Simulation summary

the gas-phase ligand exchange Cu(acac)2 + SiH2Cl2 → CuH(acac) + SiHCl2OC(CH3)(CHC(CH3)(O)) (acac: acetylacetonate) was studied in ωB97M-V//ωB97X-D3(BJ) (remark: not checked against measurements), where its molar reaction enthalpy Δ$_r$H at T = 298 K equals 69.2 kJ mol⁻¹, its ΔG$_r$ at 1 bar and 100 °C equals 62.2 kJ mol⁻¹, its ΔG$_r$ at 1 bar and 200 °C equals 59.8 kJ mol⁻¹, its ΔG$_r$ at 1 bar and 300 °C equals 57.3 kJ mol⁻¹ and its ΔG$_r$ at 1 bar and 400 °C equals 54.7 kJ mol⁻¹.
Within LAK ΔSCF on r2SCAN geometries, a Zn atom (neighbours O at 1.92, 1.94 and 1.94 Å; H at 1.64 Å; nearest metal Zn at 2.68 Å; 1.64 Å from the defect) at an O vacancy holding one H (charge -1; as H on metal; the missing O was bonded to 1 In and 3 Zn; nearest metals Zn at 1.5 Å, Zn at 1.8 Å, In at 2.0 Å, Zn at 2.5 Å and Zn at 3.1 Å) in amorphous oxide of In and Zn in the atomic ratio 1:3 (remark: not checked against measurements; a learned potential made the glass; it may ionize in a larger cell; metals trap two of the electrons, and in HSE06 such forms are almost never as stable as charge +1; without the cell's charged background, about 0.2 eV higher per unit of positive charge) is found to have a Zn 2p core-level binding energy shift relative to the Zn average in the defect-free film of -0.10 eV.
Within RPBE + dilute-defect thermodynamics, Zr on the Al site (Zr$_{\mathrm{Al}}$) in cubic Zr$_3$Al (Pm$\bar{3}$m, no. 221) (remark: not checked against measurements) is found to have an effective E$_f$ of the defect in stoichiometric material at low T of 0.78 eV.
Within ωB97X-D3(BJ), the gas-phase reaction Si(CH3)3(N(CH3)2) + C6H5OH → Si(CH3)3(OC6H5) + HN(CH3)2 (second reactant: a molecular model of a phenolic hydroxyl; surface modeled: an oxidised carbon mask, or a resist) is found to have a ΔS of reaction at 1 bar and 298 K of -11.0 J/(mol K) and a ΔZPVE from reactants to products of 1.9 kJ mol⁻¹.
Within LDA, anion-substituted WZ GaN ([As] = 8.33% of anions) (Ga$_{48}$N$_{44}$As$_4$ cell at its equilibrium lattice parameters) (remark: the same calculation in HSE06 missed its lab check) is found to have a calculated band-gap energy (counting any defect levels) of 1.45 eV.
Within HSE06 on r2SCAN geometries, an O atom (bonded to 1 In and 2 Ga; 2.70 Å from the defect) at an O vacancy (charge 0; the missing O was bonded to 2 In and 1 Ga; nearest metals Ga at 1.8 Å, In at 1.8 Å, In at 2.7 Å, Ga at 2.9 Å and Zn at 3.3 Å) in reduced-density amorphous InGaZnO$_4$ (ρ = 5.53 g cm⁻³) (remark: such values missed their lab check; a learned potential made the glass) is found to have a ¹⁷O QCC (C_Q) of 5.52 MHz.
A substitutional Te impurity at the O site (Te$_{\mathrm{O}}$) in baddeleyite (zirconia) (oxygen site having 3 zirconium neighbours, mean distance 2.09 Å, excess of spin-up over spin-down worth 0 μB at charge +8 and 1 μB at charge +7) was studied in DD-r2SCAN (remark: it has rearranged away from the named sites; one charge is never the lowest (negative U); an unsure charge correction; such values missed their lab check), where its reorganization energy in charge state +8, from the optimized geometry of charge state +7 equals 2.26 eV and its reorganization energy in charge state +7, from the optimized geometry of charge state +8 equals 2.36 eV.
N on As's site next to a vacancy of Ga in zinc-blende GaAs (F-43m) (charge -2, spin 1/2, about C1 symmetry, nucleus: As with 3 Ga at 2.43 to 2.47 Å, 3.52 Å from the atom with the most spin) was studied in r2SCAN on HSE06 geometries, where its C$_Q$(⁷⁵As) equals 37.7 MHz and its ∫(ρ↑ − ρ↓) dV over the atom's Voronoi cell equals 0.214 electrons.
The band of the antisymmetric Si-Cl stretch of Cl bonded to Si (2 modes per cell) at the reacting site after the step SiCl2(g) + Cl* → SiCl3* (at a surface Si atom) on Cl-terminated Si(001)-(2×1) (in-plane cell area of 2.4 nm²) was studied in r2SCAN+rVV10 (remark: the product may have lower forms), where its intensity-weighted band centre (harmonic) equals 588 cm⁻¹.
Within RPBE ΔSCF on r2SCAN+rVV10 geometries, a C atom (bonded to 2 H, O and C) of intact adsorbed EtOH on clean W(110) surface (coverage 0.88 × 10¹⁴ cm⁻²) (remark: not checked against measurements) is found to have a core-level C 1s binding-energy shift (relative to C bonded to 2 H, O and C in gaseous EtOH, after adding the adsorbate-free surface's work function) of -0.85 eV.
Bis(dimethylamino)dimethylsilane adsorbed on methylated amorphous SiO2 (a model of SiOCH), with 2.8 Si-CH3 and 1.4 OH per nm² (1.45 nm² cell) was studied in transition-state theory on rev-vdW-DF2//r2SCAN+rVV10 (remark: not checked against measurements; one patch of a glass that a learned potential made; the slab may have a lower form), where its Arrhenius E$_a$ for molecular desorption at 250 °C equals 0.77 eV, its log10 of the molecular desorption rate constant in s⁻¹ at 150 °C equals 9.1, its log10 of the molecular desorption rate constant in s⁻¹ at 250 °C equals 10.8, its log10 of the molecular desorption rate constant in s⁻¹ at 350 °C equals 12.0 and its log10 of the molecular desorption rate constant in s⁻¹ at 450 °C equals 12.9.
An O atom (bonded to 3 In; 2.69 Å from the defect) at an O vacancy holding one H (charge +1; as H on metal; the missing O was bonded to 4 In; nearest metals In at 2.0 Å, In at 2.5 Å, In at 2.6 Å, In at 3.0 Å and In at 3.7 Å) in In$_2$O$_3$ in the amorphous phase was studied in HSE06 on r2SCAN geometries (remark: such values missed their lab check; a learned potential made the glass), where its ¹⁷O QCC (C_Q) equals 6.69 MHz.
WBr5 + Si2H6 → W(SiH3)Br4 + SiH3Br (silylation, gas phase) was studied in ωB97X-D3(BJ), where its ΔS of reaction at 1 bar and 298 K equals 8.1 J/(mol K) and its ΔZPVE from reactants to products equals 3.5 kJ mol⁻¹.
the gas-phase dissociative ionization e⁻ + Rh(Me-amd)(C2H4)2 → Rh(Me-amd)(C2H4)⁺ + C2H4 + 2 e⁻ (Me-amd: N,N'-dimethylacetamidinato) was studied in PBE0-D3(BJ)//ωB97X-D3(BJ) (remark: not checked against measurements), where its thermodynamic threshold (T = 0 K) equals 7.98 eV.
the intermediate in the aqueous cleavage of the Si-O bond of Si(CH3)3-OSiH3 (a cluster model of a low-k organosilicate) by OH⁻ with N(CH3)4⁺ (3 further explicit waters, etchant at 1 mol/L, its parts already together, associative path; at this point: adduct) was studied in B3LYP-D4/C-PCM, where its silicon–oxygen separation along the bond to the leaving group equals 1.934 Å.
Within r2SCAN+rVV10, the reaction B-N + H2 → B-H + H-N of one molecule with one B-N bond in amorphous sp²-bonded BN (at one 1.45 Å bond picked as typical, with the attacked B bonded to 3 N, and the leaving N to 3 B at angles of 116° and 130° to the bond, at the transition state) (remark: the glass is a bond-switching model; the attacked bond doesn't fully break) is found to have a Bader charge on the attacked B atom of 2.23 e, a leaving N Bader charge of -2.13 e, a Bader charge q of the attacking H from the incoming molecule of -0.48 e and a Bader charge on the transferred H atom of 0.34 e.
tetramethylethylenediamine adsorbed on bare Cu(111) (0.67 intact molecules per nm²) was studied in vdW-DF2 (remark: the same calculation in r2SCAN+rVV10 missed its lab check), where its electronic adsorption energy ΔE$_{ads}$, exothermic negative equals -0.81 eV.
Within ωB97M-V/SMD//B3LYP-D4, the aqueous cleavage of the Sn-O bond of Sn(OH)3-OSn(OH)3 (a cluster model of SnO2) by HF (no further explicit waters, etchant at 1 mol/L, a path on which the metal first binds the new group) (remark: this method missed its lab check; the change with temperature is unreliable; the metal has fewer neighbors than in many solids, so may react far more easily than its film; the metal may hold too few waters; ωB97M-V's barriers on metals are below measured ones; forms with a further bridge, which can be much lower, were left out) is found to have an effective activation Gibbs energy at 80 °C (maximum rise above the lowest preceding minimum, reactants included) of 66.8 kJ mol⁻¹ and a common logarithm of the transition-state theory (TST) rate per bond per second in 1 molar etchant at 80 °C of 3.0.
A substitutional Ag impurity at the Si site (Ag$_{\mathrm{Si}}$) in 3C-silicon carbide (F$\bar{4}$3m, no. 216) was studied in HSE06, where its zero-phonon line energy E$_{ZPL}$ for capture of a hole by the defect with charge -1 equals 1.58 eV, its relaxation energy E$_{rel}$ (hole capture, initial charge -1) equals 0.27 eV, its mean phonon energy ħω for hole capture at q = -1 equals 84 meV, its lower-bound Huang-Rhys factor for capture of a hole by the defect with charge -1 equals 3.2, its classical activation barrier to radiationless hole capture at a centre of charge -1 equals 1.64 eV and its luminescence peak if a centre of charge -1 captures a hole radiatively equals 1.32 eV.
The reaction C4H12NOSi* + H* → C4H13NOSi at a full inhibitor layer of bis(dimethylamino)dimethylsilane (bound by SiMe2(NMe2)2 + H* → SiC4H12N* + C2H7N; 1.8 per nm²) on non-crystalline Al$_2$O$_3$ with 7.2 surface OH groups per square nanometer (A = 1.11 nm² per cell) was studied in transition-state theory on ωB97M-V//r2SCAN+rVV10 (remark: r2SCAN+rVV10 missed its lab check on layers' densities and losses; one patch of a glass that a learned potential made; the slab has a lower form), where its E$_a$(forward, 250 °C) in the Arrhenius rate law equals 0.43 eV, its lg(k$_{forward}$/s⁻¹) at 250 °C equals 8.8, its log10 of the backward rate constant (s⁻¹) at 250 °C equals 11.9, its Arrhenius-form activation energy for release of the gaseous product from the surface at 250 °C equals 1.30 eV and its common logarithm of k$_{des}$ in s⁻¹ for the volatile product at 250 °C equals 6.4.
Within rev-vdW-DF2//r2SCAN+rVV10, the reaction MoCl5 → MoCl4* + Cl* at a full inhibitor layer of acetylacetone (enol) (bound by Hacac + OH* → C5H7O2* + H2O; 2.8 per nm²), less one molecule per cell, on w-CoO(0001) with a bridging OH density of 5.7 × 10¹⁴ cm⁻² (Co native oxide model) (A = 1.40 nm² per cell) (remark: not checked against measurements; this method nearly closes the oxide's gap) is found to have a transition-state energy relative to the separated reactants of -3.15 eV and a ΔE‡ shift of the TS level by the inhibitor (inhibited − uninhibited, best site on each) of 0.58 eV.
Within PBEsol on HSE06 geometries, interstitial N in beta-Ga2O3 (C2/m) (charge 0, spin 1/2, about C1 symmetry, nucleus: O with 1 N at 1.32 Å and 1 Ga at 1.90 Å, 1.32 Å from the atom with the most spin) (remark: the sign means little, as η is near 1) is found to have a quadrupolar coupling constant χ of oxygen-17 of 10.5 MHz.
Within LAK ΔSCF on r2SCAN geometries, an O atom (bonded to 4 Al at 1.89 to 2.03 Å; 3.9 Å into the amorphous Al2O3 from the electrode's outer plane) in a stack of amorphous Al$_2$O$_3$ film with TiN(001) top and bottom electrodes (remark: atoms' shifts narrowly missed their lab check; one small model of the interface; the stack has a lower, rebuilt form; the oxide's binding energies are probably too high) is found to have an O 1s CEBE (zero at E$_F$, scale calibrated to one measured line) of 532.95 eV.
Within ωB97M-V/C-PCM//B3LYP-D4 with no outer waters, the aqueous equilibrium [Ru(H2PO4)(H2O)5]²⁺ + H2PO4⁻ ⇌ [Ru(H2PO4)2(H2O)4]⁺ + H2O (ligand, in any protonation state: phosphate) (remark: the same calculation in ωB97M-V/SMD missed its lab check) is found to have a log10 of the complex formation constant at 25 °C of 17.7.
The reaction Zn* + 2 F* + HBr(g) → Zn vacancy + ZnFBr(g) + HF(g) at a top Zn atom (originally bonded to 5 F) on ZnF2(110) (1.65 nm² cell) was studied in HSE06-D3(BJ)//r2SCAN+rVV10 (remark: r2SCAN+rVV10 missed its lab check on which materials etch), where its overall reaction energy, normalized per atom removed equals 2.67 eV.
Within B2GP-PLYP-D3(BJ)//ωB97X-D3(BJ), dissociative electron attachment to gas-phase ClF$_4$ yielding F⁻ and ClF$_3$ (remark: not checked against measurements) is found to have a thermodynamic threshold (T = 0 K) of -2.89 eV.
wurtzite Al$_{0.67}$Sc$_{0.33}$N with Ca on 6.25% of the cation sites and compensating vacancies on 2.08% of the N sites (fully relaxed Al$_{29}$Sc$_{16}$Ca$_3$N$_{47}$ supercell, one special quasi-random structure) was studied in PBEsol, where its longitudinal sound velocity v$_{33}$^D equals 8.32 km/s.
Within optB88-vdW//r2SCAN+rVV10, MoO2Cl2 adsorbed on a full inhibitor layer of HCOOH (bound by HCOOH + NH2* → CHO2* + NH3; 4.3 per nm²) on amorphous Si$_3$N$_4$ with 4.3 NH$_2$ and 4.3 NH per 100 Å² of surface (A = 1.16 nm² per cell) (remark: not checked against measurements; one patch of a glass that a learned potential made; the slab has a lower form) is found to have a ΔE$_{ads}$ for the molecularly adsorbed state (negative = stable) of -0.95 eV.
Within ωB97X-D3(BJ), gaseous ZrCp (name: (cyclopentadienyl)zirconium) (remark: a ground state's spin is unsure) is found to have a ZPE correction of 2.270 eV.
The reaction Hf(C2H5)3* + F* + C2H6(g) → Hf(C2H5)4* + HF(g) at a top Hf atom (originally bonded to 6 F) on (100) HfF$_4$ (surface area of 1.52 nm² per cell) was studied in RPBE//r2SCAN+rVV10 (remark: not checked against measurements), where its ΔE$_{uptake}$ of the ligand equals 3.09 eV.
cyclo[CCHCHCHCHCH] adsorbed on Mo/Si-terminated tetragonal MoSi2(110) was studied in RPBE//rev-vdW-DF2 (remark: the same calculation in rev-vdW-DF2 missed its lab check), where its formation energy ΔE$_f$ with respect to gaseous CH$_4$ and H$_2$ equals 8.00 eV.
Within transition-state theory on rev-vdW-DF2//r2SCAN+rVV10, the reaction Mo(NtBu)2(NMe2)2 → Mo(NtBu)(NMe2)2* + NtBu* (Mo(NtBu)2(NMe2)2 = bis(tert-butylimido)bis(dimethylamido)molybdenum) at a full inhibitor layer of pyridine (bound by pyridine → C5H4N* + ½ H2; 4.6 per nm²) on clean Mo(110) surface (in-plane cell area 1.54 nm², pressure of the gas 10 Pa) (remark: not checked against measurements; from a constrained structure, not a true saddle; the inhibitors move aside, over an unknown barrier; with estimated vibrations) is found to have a log k (base 10, k in s⁻¹) for the surface reaction from the adsorbed state at 250 °C of -76.8.